Simulation summary

1. Sn3Hf2Sc3 in #62: r2SCAN shear modulus 49 GPa, Young's modulus 125 GPa